First-principles data

Q: What does GGA-PBEsol give for NaKTa2S4 [No. 164]?
A: The orientationally averaged effective hole mass (harmonic average) is 0.523 m0, the Hill-averaged shear modulus G_H is 54.02 GPa, the E_VRH is 133.5 GPa, the C11 is 170.7 GPa and the C12 is 51.47 GPa.

Q: What does mBJ give for MgPtO3 [No. 63] (remark: doubtful)?
A: The orientationally averaged effective hole mass (harmonic average) is 2.636 m0.

Q: What does GFN1-xTB (tight binding) give for SnC5Si2 [No. 82]?
A: The orientationally averaged effective hole mass (harmonic average) is 0.773 m0, the Hill-averaged shear modulus G_H is 148.7 GPa, the E_VRH is 370.1 GPa, the C11 is 372.9 GPa and the C12 is 178.3 GPa.

Q: What does HSE give for BaSrLuBiO6 [F-43m] (remark: doubtful)?
A: The orientationally averaged effective hole mass (harmonic average) is 1.338 m0.

Q: What does r2SCAN+SOC give for Mg4SSeTe2 [No. 38]?
A: The orientationally averaged effective hole mass (harmonic average) is 0.494 m0.

Task: estimate the rev-vdW-DF2 result for Mg2SCl2 [R-3m] (remark: doubtful).
Answer: orientationally averaged effective hole mass (harmonic average) 0.685 m0

Q: What does r²SCAN give for BaPb2SnTe4 [No. 123]?
A: The orientationally averaged effective hole mass (harmonic average) is 0.232 m0.

Task: estimate the GGA-PBEsol result for PtSn3S7Se [No. 160].
Answer: orientationally averaged effective hole mass (harmonic average) 0.880 m0, Hill-averaged shear modulus G_H 27.55 GPa, E_VRH 67.80 GPa, C11 74.50 GPa and C12 21.13 GPa

Q: What does r²SCAN give for ZrTi2S5Se [No. 8] (remark: doubtful: the gap is so narrow that the bands may be inverted)?
A: The orientationally averaged effective hole mass (harmonic average) is 0.244 m0.

Q: What does WC give for Cs2SCl6 [No. 225]?
A: The orientationally averaged effective hole mass (harmonic average) is 2.528 m0, the Hill-averaged shear modulus G_H is 6.34 GPa, the E_VRH is 15.85 GPa, the C11 is 17.49 GPa and the C12 is 7.16 GPa.

Task: estimate the AM05 result for InAl4Sb5 [Imm2].
Answer: orientationally averaged effective hole mass (harmonic average) 0.159 m0

Q: What does GGA-PBEsol give for SnZn4Se5 [No. 119]?
A: The orientationally averaged effective hole mass (harmonic average) is 0.725 m0.